First-principles data

crystal, case, functional, remark, heat of reaction at 298 K (ΔH) [eV]
reaction MoOCl4(g) + 3/2 N2H4(g) → Mo(s) + 3/2 N2(g) + 4 HCl(g) + H2O(g), -, ωB97M-V with measured sublimation enthalpies, this method missed its lab check, -2.42
reaction Ru(PhEt)(chd)(g) → Ru(s) + cyclo[C(CHCH2)CHCHCHCHCH](g) + C6H6(g) + 2 H2(g), "PhEt: ethylbenzene, chd: 1,3-cyclohexadiene", ωB97M-V with measured sublimation enthalpies, this method missed its lab check, -0.03
reaction RhCl(PF3)2(g) + O2(g) → Rh(s) + 2 POF3(g) + 1/2 Cl2(g), -, ωB97M-V with measured sublimation enthalpies, this method missed its lab check, -5.45
reaction IrH(PF3)4(g) + 23/3 NH3(g) → Ir(s) + 23/6 N2(g) + 4 PH3(g) + 12 HF(g), -, CCSD(T) with measured sublimation enthalpies, -, 11.62